| compound | symmetry | case | method | remark | result |
|---|---|---|---|---|---|
| aqueous cleavage of the Si-H bond of SiH3-H by F⁻ with NH4⁺ | - | 3 additional explicit water molecules, 1 M preassociated etchant, associative pathway | ωB97M-V/SMD//B3LYP-D4 | this method missed its lab check | Gibbs energy barrier at 25 °C (largest rise from the reactants or any minimum reached first) 87.2 kJ/mol; log10 of the Eyring rate per bond in s⁻¹ (25 °C, 1 mol/L of preassociated etchant) -2.5 |
| O vacancy near the amorphous SiO2/amorphous InGaZnO4 interface (model 2) | - | a-InGaZnO4 side of interface 1, d = 1.2 Å | r2SCAN | one site in one model; one charge is only metastable; the defect moves or rebonds away from this site; a lower state of another sort isn't counted; an unsure charge correction; a lower structure may be missing; the same calculation in HSE06 missed its lab check | transition level above valence band of amorphous InGaZnO4 (+2/+1) 3.43 eV |
| reaction Ru(chd)(CO)3* → Ru(cyclo[CH2CHCHCHCHCH])(CO)3* + H* on Al-terminated RuAl(100) precovered with 22.3 Ru per nm² | - | 1.61 nm² cell, chd: 1,3-cyclohexadiene | RPBE//rev-vdW-DF2 | the program warned about an electronic state; the layer rearranges into a higher form than its reference, and a lower one may exist; the search may have missed a lower arrangement of the layer; further bonds break past the saddle | energy of the transition state relative to the gas-phase reactant -1.86 eV |
| amorphous In-Zn oxide (In:Zn = 1:5) | - | O atom (bonded to 1 In and 3 Zn at 1.94 to 2.24 Å) (the lower in coupling of 2 such), defect-free, quenched sample 5 | HSE06 on r²SCAN geometries | such values missed their lab check; a learned potential made the glass | quadrupole coupling C_Q of ¹⁷O -2.08 MHz |
| pristine TiN (100) facet | - | N atom (in C4H13N2Si; bonded to 2 C and Si) of the adsorbed product of the step SiH(NMe2)3 → SiH(NMe2)2* + NMe2*, at a coverage of 0.86/nm² | r²SCAN on r²SCAN+rVV10 geometries | the program warned about the relaxation's electronic state; the product may have lower forms | Bader charge of N (ground state) -1.53 e |
| free-standing HfO2 slab (parent phase: polar orthorhombic Pca21, orientation: (011), cation layers: 8) | - | P ∥ c, 3 HF(ads) per face, 37 Å² cell | one-shot HSE06 on r²SCAN+rVV10 orbitals and geometries | not checked against measurements; the bare film is only metastable; sensitive to the arrangement of H | change in ionisation energy from the bare film (from the bulk band edge, mean of both faces) 1.33 eV |
| beta-Si3N4 | P63/m | P(Si)-P(Si) complex, spin-polarized, total moment 1 μB at charge state +1 and 0 μB at charge state 0, not the lowest-energy structure but a metastable one at charge state 0 | HISS | one charge is never the lowest (negative U); such values missed their lab check | relaxation energy (charge +1, from the geometry of charge 0) 1.52 eV; Huang Rhys factor (charge +1, from the geometry of charge 0) 31; effective phonon energy (charge +1, along the +1/0 configuration coordinate) 45 meV; relaxation energy (charge 0, from the geometry of charge +1) 1.51 eV; Huang Rhys factor (charge 0, from the geometry of charge +1) 32; effective phonon energy (charge 0, along the +1/0 configuration coordinate) 44 meV |
| single Zn atom adsorbed at a close-packed step of Ir(100) | - | - | transition-state theory on PBEsol with r²SCAN+rVV10's prefactor | the same calculation in r2SCAN+rVV10 missed its lab check on barriers | rate per path of hopping along the step's foot (25 °C) 900 s⁻¹; rate per path of hopping along the step's foot (100 °C) 81000 s⁻¹; rate per path of hopping along the step's foot (250 °C) 1.4e+07 s⁻¹; rate per path of hopping along the step's foot (400 °C) 2.3e+08 s⁻¹ |
| monoclinic BiSbTe3 | P2/m | Mo(Bi), ordered phase of the alloy, optimal growth conditions for incorporation, chemical potentials of -0.48 eV (Mo) and -0.34 eV (Bi) relative to their elemental references | r²SCAN+rVV10 with HSE06 band edges | an unsure finite-size correction; not checked against measurements | formation energy with Fermi level at valence band top (charge 0) 0.92 eV; formation energy with Fermi level in mid gap 0.92 eV |
| hexagonal WC | P-6m2 | P(i), energetically most favorable site, P dislodges C and takes its place, 6 W and 9 C around P, host C moved off regular sites | r2SCAN | - | shortest P-W distance 2.32 Å; shortest P-C distance 2.86 Å; distance of P from the nearest ideal C site (a vacated one) 0.06 Å |
| clean Al(111) surface after addition of 14.5 Cl/nm² | - | recoil ejection of Cl from the surface, kick along the outward normal to the Cl atom, which has 1 Cl-Al bond to the surface and is outermost, 0.83 nm² cell at 0 K, one trajectory after a recoil of 4.307 eV, the departing fragment being the kicked atoms with any ligands that hung on them, less any that have broken away | r²SCAN molecular dynamics | - | kinetic energy of the departing fragment along the normal (at 254.03 fs) 0.28 eV; kinetic energy of the departing fragment along the normal (at 347.09 fs) 0.00 eV |
| MoCl5 adsorbed on GaN(0001) with OH on 3/4 of the top Ga atoms and H2O on the remaining 1/4 | - | coverage 0.95 per nm², reacted: split into MoOCl4 (with O from the surface, unbound) and Cl (on Ga), 1 Mo-Cl bond opened | HSE06-D3//r²SCAN+rVV10 | not checked against measurements; the slab has an unscreened polarization field; the surface is metastable, as it has a lower form; other products may be lower | reactive adsorption energy from the gas (negative if exothermic) -2.67 eV |
| clean β-Ga2O3(010) surface | - | Cl atom (bonded to 2 Ga of the surface) of reacted Cl2 (split into Cl (on O) and Cl (on Ga)), at a coverage of 0.73/nm² | r²SCAN ΔSCF on r²SCAN+rVV10 geometries | its lab check passed, but had no case like this; the surface is metastable, as it has a lower form; other products may be lower | core-level Cl 2p3/2 binding energy (from the vacuum level of the adsorbate-free surface, calibrated to one measured line) 205.52 eV |
| the gas-phase dissociation NbF4(NHMe) → NbF3(NHMe) + F | - | - | CCSD(T)//ωB97X-D3(BJ) | not checked against measurements | bond dissociation energy at 0 K 5.45 eV |
| a-SiO2 (4.1 OH/nm²) | - | I atom (in GeI2; bonded to Ge; one of 2 alike) of the adsorbed product of the step O-H* + O-GeI3* → (O)2GeI2* + HI (earlier: GeI4 binds at O-H and loses I as HI), at a coverage of 0.69/nm² | HSE06 ΔSCF on r²SCAN+rVV10 geometries | not checked against measurements; one small patch, and a learned potential made the glass; the surface is metastable, as it has a lower form; the product may have lower forms | core-level I 3d5/2 binding-energy shift (relative to I bonded to Ge in gaseous GeI4) 0.12 eV |
| RhAl | Pm-3m | Pt on Al's site | PBEsol on r²SCAN geometries | not checked against measurements | solution energy (against bulk Pt and bulk Al) 2.21 eV |
| MFM capacitor at V = 0 (film: Pca21 Hf0.5Zr0.5O2 (001), both electrodes: TiN (111) with N termination) | - | 8 cation planes thick, ordered alloy, rock-salt TiN strained to fit the film, abrupt single-domain model, polarization counted from cubic fluorite, with 1/2 O removed for each outermost cation at its top interface | PBEsol on r²SCAN+rVV10 geometries | not checked against measurements; an electrode reconstructed; such voltages were far off in lab checks, mostly with the wrong sign | built-in voltage (top electron barrier minus bottom, at zero displacement field) -0.66 V |
| galena (PbS) | Fm-3m | interstitial Ag, with the pure elements as reservoirs | rev-vdW-DF2 with HSE06 band edges | a lower state may be missing; not checked against measurements | formation energy with Fermi level in mid gap 1.48 eV; most stable charge with Fermi level in mid gap 1 e |
| migration of niobium in the plane of the coincidence interface between Rh(111) and the Ti-terminated (111) face of TiN | - | coincidence-site match of 16:13 surface cells, θ = 13.9°, TiN strain -0.4%, -0.4% | RPBE | the same calculation in r2SCAN missed its lab check; an idealized interface; metastable, as the host can rebuild around the defect | migration barrier of the pair of substitutional Nb and a vacancy on Rh sites (along [-101]) 1.87 eV; migration barrier of the pair of substitutional Nb and a vacancy on Rh sites (along [1-21]) 1.87 eV |
| gas-phase protolysis Cu(hfac)(cod) + HI → Cu(cod)I + Hhfac | - | Hhfac: hexafluoroacetylacetone (enol), cod: 1,5-cyclooctadiene, hfac: hexafluoroacetylacetonate | PBE0-D3(BJ)//ωB97X-D3(BJ) | the same calculation in ωB97M-V missed its lab check on activation energies | activation enthalpy at 298 K (from separated reactants, singlet path) 4.5 kJ/mol |
| C-doped GaSb (F-43m, 2.7×10²⁰ cm⁻³, 1.56% of Sb sites substituted) | - | neutral dopant repeated periodically, cell clamped at the dopant-free r2SCAN+rVV10 lattice, SO coupling ignored | TASK on r²SCAN geometries | the same calculation in HSE06 missed its lab check | calculated change in the band gap on doping (between the host-like band edges) -0.119 eV |
| amorphous In-Ga oxide (In:Ga = 3:1) | - | O atom (bonded to 4 In; 2.87 Å from the defect) at interstitial H (charge -1; as H on metal; nearest metals In at 1.7 Å, In at 2.1 Å, In at 2.9 Å, Ga at 3.0 Å and In at 3.6 Å) | r2SCAN | such values missed their lab check; a learned potential made the glass; usually not the lowest form at this charge; includes a lasting rearrangement of the glass; the sign means little, as η is near 1 | quadrupole coupling C_Q of ¹⁷O -1.68 MHz; field-gradient asymmetry η 0.93 |
| Mo(CO)6/hydroxylated wz-ZnO(0001) with a bridging OH coverage of 5.6 nm⁻² | - | molecular adsorption, coverage 0.92 nm⁻² | r²SCAN+rVV10 | the slab has an unscreened polarization field; a bond of the surface opens | shortest bond from adsorbate O to surface Zn 2.07 Å; shortest bond from adsorbate C to surface O 1.28 Å; largest change in Mo-C bond length on adsorption 0.190 Å; largest change in C-O bond length on adsorption 0.158 Å |
| amorphous In-Ga-O with In:Ga = 1:2 | - | Ga atom (neighbours O at 1.80, 1.81, 1.83 and 1.93 Å; nearest metal Ga at 2.82 Å; 2.68 Å from the defect) at an O vacancy (charge +2; the missing O was bonded to 2 Ga; nearest metals Ga at 1.9 Å, Ga at 2.7 Å, Ga at 2.8 Å, In at 2.8 Å and Ga at 3.1 Å) | r2SCAN | such values missed their lab check; a learned potential made the glass | quadrupole coupling C_Q of ⁷¹Ga 24.5 MHz; field-gradient asymmetry η 0.26 |
| F2 adsorbed on bare hexagonal La2O3(0001) | - | coverage 0.83 per nm², reacted: split into 2 × F (on La), 1 F-F bond opened | rev-vdW-DF2//r²SCAN+rVV10 | not checked against measurements | reactive adsorption energy from the gas (negative if exothermic) -5.18 eV |
| bare Si(111) reconstructed 2×2 with adatoms and rest atoms | - | C atom (bonded to H and 2 C) of intact adsorbed acetylacetone (enol), at a coverage of 0.65/nm² | HSE06 ΔSCF on r²SCAN+rVV10 geometries | the real surface's full reconstruction is left out; at best metastable, as a reacted form is lower | core-level C 1s binding energy (from the vacuum level of the adsorbate-free surface, calibrated to one measured line) 288.94 eV |
| the reaction H2O* → OH* + H* on Ru(0001) precovered with 1.3 dmbd per nm² | - | 1.59 nm² cell, dmbd: 2,3-dimethylbutadiene | r²SCAN+rVV10//rev-vdW-DF2 | the same calculation in rev-vdW-DF2 missed its lab check on clean surfaces' barriers | activation barrier from the adsorbed reactant 0.74 eV; reverse activation barrier from the separately adsorbed products 1.24 eV |
| Al-terminated D023-ZrAl3(110) covered by a CH3O adlayer | - | slab area 1.47 × 10⁻¹⁴ cm² per cell | rev-vdW-DF2 | - | work function (5.4 per nm²) 2.55 eV; mean Bader charge per adsorbate (5.4 per nm²) -0.97 e |
| first activated complex formed when an aqueous HF2⁻ ion breaks the silicon–germanium bond of the SiGe model compound Si(GeH3)(OH)F-GeH3 | - | 3 further explicit waters, etchant at 1 mol/L, associative path; at this point: Si-F forms | ωB97M-V/SMD//B3LYP-D4 | - | Si-Ge Wiberg bond order (bond to the leaving group) 0.91; intrinsic atomic orbital charge on the central Si 1.22 e; intrinsic atomic orbital charge on the leaving Ge 0.16 e; Si-F Wiberg bond order (forming bond) 0.20 |
| O diffusion along the coincidence interface of Ir(111) with two sheets of graphene | - | matched at 13:16 surface cells, rotated by 13.9°, graphene strained by -0.5% and -0.5% | r²SCAN+rVV10 | the same calculation in r2SCAN missed its lab check; an idealized interface | segregation energy from its most stable site in bulk Ir (negative if bound) -3.70 eV |
| gaseous GaC12H33OSi3 in the saturated vapor over solid Ga2(C4H11OSi)2(CH2SiMe3)4 (C4H11OSi has SMILES C[Si](C)(C)C[O-], CH2SiMe3 has SMILES C[Si](C)(C)[CH2-]) | - | molecular solid, P-1, 2 f.u. per primitive cell | rev-vdW-DF2 | this method missed its lab check on differences between like compounds; melting and decomposition are ignored; this method overstates metal-organics' vapor pressures, on average over tenfold; this functional's sublimation energies depend on the pseudopotentials | mole fraction (at the temperature where the vapor pressure is 1 Torr) 0.038 |
| an N dangling bond (backed by three Ga) with Se in place of the N near the interface of SiO2 on the polar faces of Al0.25Ga0.75N | - | 1.1 Å into the Al0.25Ga0.75N from interface 2, the N face, (000-1), of Al0.25Ga0.75N against SiO2 | HISS | one site in one model; shallow levels aren't counted; the defect moves or rebonds away from this site | stable charge with the Fermi level at the VBM of Al0.25Ga0.75N 2 e; stable charge with the Fermi level at the CBM of Al0.25Ga0.75N 0.00 e |